DFT results

Task: estimate the r²SCAN+rVV10 result for bis(cyclopentadienyl)ruthenium adsorbed on hydroxylated monoclinic HfO2(-111), with 2.3 terminal OH and 2.3 bridging OH per nm² (1.31 nm² cell) (remark: not checked against measurements; the reference surface relaxed to a lower form).
Answer: E$_{ads}$ of the molecule (negative = bound) -0.85 eV

Task: estimate the r²SCAN+rVV10 result for the reaction Mo(CO)6 → Mo(CO)5* + CO* at a full inhibitor layer of butanoic acid (bound by nPrCOOH → C4H7O2* + ½ H2; 5.6 per nm²) on pristine (100) surface of TiN (1.78 nm² cell) (remark: not checked against measurements; from a constrained structure, not a true saddle; its electronic state is in doubt).
Answer: apparent barrier (transition state vs. separated reactants) 4.12 eV, activation energy E$_a$ referenced to the adsorbed state 4.60 eV and shift of the transition-state energy by the inhibitor, inhibited less uninhibited surface, each at its best site 5.21 eV

Q: What does transition-state theory on rev-vdW-DF2//r²SCAN+rVV10 give for the reaction [C4H9S]* + CoCp2 → C5H5* + [C4H9S]Co(C5H5) (CoCp2 = bis(cyclopentadienyl)cobalt) at a full inhibitor layer of butanethiol (bound by BuSH → C4H9S* + ½ H2; 5.7 per nm²), less one molecule per cell, on bare Ru(0001) (1.57 nm² cell, gas at 10 Pa) (remark: not checked against measurements; from a constrained structure, not a true saddle; the separated products may be too high; the true top may be higher; with estimated vibrations)?
A: The log10 of the net rate per site in s⁻¹ at 150 °C, for this reaction in the absence of competing ones is -18.7, the log10 of the net rate per site in s⁻¹ at 250 °C, for this reaction in the absence of competing ones is -15.3 and the log10 of the net rate per site in s⁻¹ at 350 °C, for this reaction in the absence of competing ones is -12.9.

Task: estimate the r²SCAN+rVV10 result for the reaction O-[C3H9Si]* + NiCp2 → O-Ni(C5H5)* + [C3H9Si]C5H5 (NiCp2 = bis(cyclopentadienyl)nickel) at a full inhibitor layer of (dimethylamino)trimethylsilane (bound by SiMe3(NMe2) + H* → SiC3H9* + C2H7N; 2.8 per nm²), less one molecule per cell, on amorphous SiO$_2$ surface bearing 4.1 OH groups per nm² (1.45 nm² cell) (remark: not checked against measurements; includes a rearrangement of the surface; one patch of a glass that a learned potential made; the slab has a lower form).
Answer: ΔE$_{rxn}$ (separated reactants → separated products) 1.85 eV